Calculated properties

1. reaction WOF4(g) + 2/3 CH3CH2OH(g) → W(s) + 1/3 CO2(g) + CO(g) + 4 HF(g): optB88-vdW//rev-vdW-DF2 (remark: this method missed its lab check, putting depositions too far uphill) ΔEel for the reaction 4.67 eV, thermodynamic driving force as ΔG of reaction at 200 °C, each gas at 1 bar 2.07 eV, thermodynamic driving force as ΔG of reaction at 300 °C, each gas at 1 bar 1.57 eV, thermodynamic driving force as ΔG of reaction at 400 °C, each gas at 1 bar 1.07 eV
2. reaction Co(EtCp)2(g) + 28 N2O(g) → Co(s) + 14 CO2(g) + 9 H2(g) + 28 N2(g): RPBE//rev-vdW-DF2 (remark: this method missed its lab check, putting depositions too far uphill) ΔEel for the reaction -65.45 eV, thermodynamic driving force as ΔG of reaction at 200 °C, each gas at 1 bar -82.87 eV, thermodynamic driving force as ΔG of reaction at 300 °C, each gas at 1 bar -85.91 eV, thermodynamic driving force as ΔG of reaction at 400 °C, each gas at 1 bar -89.03 eV
3. reaction Mo((CH3)3CN)2(N(CH3)2)2(g) + 2 SiH4(g) → MoSi2(s) + 2 (CH3)3CNH2(g) + 2 CH3NCH2(g) + 3 H2(g): rev-vdW-DF2 (remark: this method missed its lab check, putting depositions too far uphill) ΔEel for the reaction -0.92 eV, thermodynamic driving force as ΔG of reaction at 200 °C, each gas at 1 bar -3.45 eV, thermodynamic driving force as ΔG of reaction at 300 °C, each gas at 1 bar -3.96 eV, thermodynamic driving force as ΔG of reaction at 400 °C, each gas at 1 bar -4.48 eV
4. reaction 3 Zr(CH3)2Cp2(g) + 2 SiCl4(g) → ZrSi2(s) + 2 ZrCl4(g) + 6 C2H4(g) + 12 C2H2(g): rev-vdW-DF2 (remark: this method missed its lab check, putting depositions too far uphill) ΔEel for the reaction 28.37 eV, thermodynamic driving force as ΔG of reaction at 200 °C, each gas at 1 bar 15.22 eV, thermodynamic driving force as ΔG of reaction at 300 °C, each gas at 1 bar 12.73 eV, thermodynamic driving force as ΔG of reaction at 400 °C, each gas at 1 bar 10.25 eV
5. reaction Al(CH3CH(CH2)CH3)3(g) + 1/3 [CuCl]3(g) → Cu(s) + Al(CH3CH(CH2)CH3)2Cl(g) + CH3C(CH2)CH3(g) + 1/2 H2(g): r2SCAN+rVV10//rev-vdW-DF2 (remark: this method missed its lab check, putting depositions too far uphill) ΔEel for the reaction -0.79 eV, thermodynamic driving force as ΔG of reaction at 200 °C, each gas at 1 bar -1.76 eV, thermodynamic driving force as ΔG of reaction at 300 °C, each gas at 1 bar -1.93 eV, thermodynamic driving force as ΔG of reaction at 400 °C, each gas at 1 bar -2.11 eV
6. reaction Ru(PhEt)(chd)(g) + 5/2 CH3OH(g) → Ru(s) + 7 C2H4(g) + 5/2 CO(g), PhEt: ethylbenzene, chd: 1,3-cyclohexadiene: optB88-vdW//rev-vdW-DF2 (remark: this method missed its lab check, putting depositions too far uphill) ΔEel for the reaction 5.11 eV, thermodynamic driving force as ΔG of reaction at 200 °C, each gas at 1 bar -0.33 eV, thermodynamic driving force as ΔG of reaction at 300 °C, each gas at 1 bar -1.34 eV, thermodynamic driving force as ΔG of reaction at 400 °C, each gas at 1 bar -2.33 eV
7. the reaction Ir(CH2CHCHCH2)Cp(g) + 10 H2O(g) → Ir(s) + CH2CHCHCH2(g) + 5 CO2(g) + 25/2 H2(g): r2SCAN+rVV10//rev-vdW-DF2 (remark: this method missed its lab check, putting depositions too far uphill) ΔEel for the reaction 4.32 eV, thermodynamic driving force as ΔG of reaction at 200 °C, each gas at 1 bar -1.82 eV, thermodynamic driving force as ΔG of reaction at 300 °C, each gas at 1 bar -2.64 eV, thermodynamic driving force as ΔG of reaction at 400 °C, each gas at 1 bar -3.49 eV
8. reaction RhCp(CO)2(g) + 29/4 O2(g) → Rh(s) + 7 CO2(g) + 5/2 H2O(g): rev-vdW-DF2 (remark: this method missed its lab check, putting depositions too far uphill) ΔEel for the reaction -31.44 eV, thermodynamic driving force as ΔG of reaction at 200 °C, each gas at 1 bar -31.64 eV, thermodynamic driving force as ΔG of reaction at 300 °C, each gas at 1 bar -31.73 eV, thermodynamic driving force as ΔG of reaction at 400 °C, each gas at 1 bar -31.83 eV